Sb_Te (next to 3 Sc) in Sc2Ge2Te5 in P-3m1 (1 out of 20) was studied in rev-vdW-DF2, where its length of lattice vector a equals 4.156 angstrom, its c equals 17.04 angstrom, its mean dopant-site bond length (CN = 3) equals 2.867 angstrom and its atomic volume change ΔΩ/Ω_0 equals -0.802 %. ScHf2C3 in P-3m1 was studied in PBEsol, where its length of lattice vector a equals 3.268 angstrom, its c equals 8.001 angstrom, its ρ_calc equals 9.830 g/cm3, its average nearest-neighbour interatomic distance equals 2.293 angstrom and its shortest nearest-neighbor distance equals 2.276 angstrom.